DFT results

Compound	Symmetry	Method	Result
Al₃Hf₃Ir₂Ni	P6̄2m, No. 189	r²SCAN	Hf 5d partial density of states at the Fermi level per eV per Hf atom 0.37; Ni 3d partial density of states at the Fermi level per eV per Ni atom 0.22; Ir 5d partial density of states at the Fermi level per eV per Ir atom 0.26; Al 3p partial density of states at the Fermi level per eV per Al atom 0.23
FeRu₃	Pmm2, No. 25	r²SCAN	Fe 3d partial density of states at the Fermi level per eV per Fe atom 0.49; Ru 4d partial density of states at the Fermi level per eV per Ru atom 0.79
Y12Co5Al	Immm	r²SCAN	Y 4d partial density of states at the Fermi level per eV per Y atom 0.60; Co 3d partial density of states at the Fermi level per eV per Co atom 0.44; Al 3p partial density of states at the Fermi level per eV per Al atom 0.40
PdCuZnIn	F-43m	r²SCAN	Pd 4d partial density of states at the Fermi level per eV per Pd atom 0.18; Cu 3d partial density of states at the Fermi level per eV per Cu atom 0.071; Zn 3d partial density of states at the Fermi level per eV per Zn atom 0.007; In 5s partial density of states at the Fermi level per eV per In atom 0.071; In 5p partial density of states at the Fermi level per eV per In atom 0.42
DyRh₅Si₃	P6₃/m, No. 176	r²SCAN	Dy 5d partial density of states at the Fermi level per eV per Dy atom 0.38; Rh 4d partial density of states at the Fermi level per eV per Rh atom 0.40; Si 3p partial density of states at the Fermi level per eV per Si atom 0.19
CuN₄Ti₆	Cmcm, No. 63	r²SCAN	Cu 3d partial density of states at the Fermi level per eV per Cu atom 0.15; Ti 3d partial density of states at the Fermi level per eV per Ti atom 0.69; N 2p partial density of states at the Fermi level per eV per N atom 0.066
BaNiSn₃	I4mm, No. 107	r²SCAN	Ba 5d partial density of states at the Fermi level per eV per Ba atom 0.22; Ni 3d partial density of states at the Fermi level per eV per Ni atom 0.43; Sn 5s partial density of states at the Fermi level per eV per Sn atom 0.056; Sn 5p partial density of states at the Fermi level per eV per Sn atom 0.33
B₄HfTa₂Ti	Pmm2, No. 25	r²SCAN	Hf 5d partial density of states at the Fermi level per eV per Hf atom 0.70; Ti 3d partial density of states at the Fermi level per eV per Ti atom 1.01; Ta 5d partial density of states at the Fermi level per eV per Ta atom 0.57; B 2p partial density of states at the Fermi level per eV per B atom 0.076
NiScZn	Pnma, No. 62	r²SCAN	Sc 3d partial density of states at the Fermi level per eV per Sc atom 0.65; Ni 3d partial density of states at the Fermi level per eV per Ni atom 0.32; Zn 3d partial density of states at the Fermi level per eV per Zn atom 0.009
F₆Hg₃Os	C2/m, No. 12	r²SCAN+rVV10	Hg 5d partial density of states at the Fermi level per eV per Hg atom 0.012; Os 5d partial density of states at the Fermi level per eV per Os atom 0.073; F 2p partial density of states at the Fermi level per eV per F atom 0.007
Al₂HfNi	Cmcm, No. 63	r²SCAN	Hf 5d partial density of states at the Fermi level per eV per Hf atom 0.65; Ni 3d partial density of states at the Fermi level per eV per Ni atom 0.27; Al 3p partial density of states at the Fermi level per eV per Al atom 0.16
Al₆Fe₅Ru	P2/m, No. 10	r²SCAN	Fe 3d partial density of states at the Fermi level per eV per Fe atom 0.58; Ru 4d partial density of states at the Fermi level per eV per Ru atom 0.34; Al 3p partial density of states at the Fermi level per eV per Al atom 0.10